GGA-PBEsol run on Y substituting for Hf at the (011) twin boundary in monoclinic HfO2, charge -1, one solute atom per 1.13 nm² (remark: not checked against measurements; no finite-size charge correction; the two grains differ in potential) finished: lowest segregation energy, referenced to a substitutional site in bulk HfO₂ (negative values favour segregation) = -0.90 eV